Simulation summary

When Sc4Se3SCl4 (P21/m) is calculated with r²SCAN+D4, the magnetic moment is 0.00 μB/atom.

When InS (I4/mmm) is calculated with r²SCAN, the magnetic moment is 0.00 μB/atom.

We ran r²SCAN+rVV10 on Ba₂PdH₄ (I4/mmm, tetragonal) and found that its magnetic moment is 0.00 μB/atom.

When Ni₂₆Pt₅AuGe₂₉Si₂B (Pm, monoclinic) is calculated with r²SCAN, the magnetic moment is 0.00 μB/atom.

We ran r²SCAN on NiZr₈As₄Te₈ (R3̄m, rhombohedral) (remark: the magnetic order is undecided) and found that its magnetic moment is 0.00 μB/atom.

When Na₆Ba₂SrTe₆ (Pnma, orthorhombic) is calculated with r²SCAN+rVV10, the magnetic moment is 0.00 μB/atom.

When CaMo2SiO4(PO4)2 (C2/c) is calculated with rev-vdW-DF2 (remark: the magnetic order is undecided), the magnetic moment is 0.22 μB/atom.

We ran r²SCAN on ScB₁₃C (Ima2, orthorhombic) and found that its magnetic moment is 0.00 μB/atom.

When Bi2Po (P21/m) is calculated with r²SCAN+rVV10, the magnetic moment is 0.00 μB/atom.

When Th7Mo2O16 (I4/mmm) is calculated with r²SCAN, the magnetic moment is 0.00 μB/atom.

We ran r²SCAN on Ta3Sb (Pm-3n) and found that its magnetic moment is 0.00 μB/atom.

In the lab, MgFe2O4 (spinel, Fd-3m) shows a saturation moment per atom of 0.157 μB (extrapolated to 0 K). When MgFe₂O₄ (C222₁, orthorhombic) is calculated with r²SCAN, the magnetic moment is 0.00 μB/atom.

When Ge₂NbMo₂Te₅ (I4̄2m, tetragonal) is calculated with r²SCAN+rVV10, the magnetic moment is 0.00 μB/atom.

When LiAuF₄ (Cmc2₁, orthorhombic) is calculated with r²SCAN+rVV10, the magnetic moment is 0.00 μB/atom.

When K2Ni2Si2O7 (P63/mcm) is calculated with r²SCAN+U, the magnetic moment is 0.00 μB/atom.

When Ba₂Pa₂Hf₂N₇ (P4̄m2, tetragonal) is calculated with r²SCAN+rVV10 (remark: the magnetic order is undecided), the magnetic moment is 0.08 μB/atom.

When YNi₄Sn (Cmmm, orthorhombic) is calculated with r²SCAN, the magnetic moment is 0.00 μB/atom.

When Sc₄As₃Se (P3̄m1, trigonal) is calculated with r²SCAN, the magnetic moment is 0.00 μB/atom.

When Li₆Sn₈SbBr₂₄ (C2/c, monoclinic) is calculated with HSEsol (remark: the magnetic order is undecided), the magnetic moment is 0.00 μB/atom.

When MnAs₄O₇ (P1, triclinic) is calculated with r²SCAN+U, the magnetic moment is 0.00 μB/atom.

When NbSCl (P6₃mc, hexagonal) is calculated with HSE06+D3, the magnetic moment is 0.00 μB/atom.

We ran r²SCAN on Mn₃Cu (P4/nmm, tetragonal) and found that its magnetic moment is 0.00 μB/atom.

We ran r²SCAN on Co3Ge2S2 (R-3m) and found that its magnetic moment is 0.14 μB/atom.

We ran PBEsol on Ca₂La₃Ge₃ (P6₃/mcm, hexagonal) (remark: the magnetic order is undecided) and found that its magnetic moment is 0.08 μB/atom.